DFT results

formula  symmetry  method  cell volume per atom [A^3/atom]
cubic HfOS  P2_13  PBE  15